HSE12s predicts that ScInN2 [P-6m2] (remark: doubtful: it includes the strain energy of another functional's geometry) has a ΔE relative to the P-3m1 ordered structure (50% unlike pairs) of 20.41 meV atom⁻¹.